Calculated properties

Formula	Symmetry	Functional	Result
titanium oxide (Ti11O14)	#2	r2SCAN+U shifted to the HSE06 gap	calculated excess of the optical onset over the energy gap 0.16 eV; lowest photon energy with direct absorption coefficient α_dir ≥ 10 μm⁻¹ 1.05 eV; α_direct at λ = 589 nm 60 per μm; ideal solar cell efficiency η (thickness L = 0.5 μm, direct absorption) 24.9 %
cesium rubidium mercury fluoride (Cs2RbHg3F12)	#5	r2SCAN shifted to the HSE06 gap	calculated excess of the optical onset over the energy gap 0.06 eV; lowest photon energy with direct absorption coefficient α_dir ≥ 10 μm⁻¹ 1.34 eV; ideal solar cell efficiency η (thickness L = 0.5 μm, direct absorption) 31.1 %